DFT results

1. Al5InPAs5 (Pmm2, orthorhombic), external pressure of 8 GPa: DFT (PBEsol) (remark: without LO-TO splitting) highest zone-center phonon 467 cm-1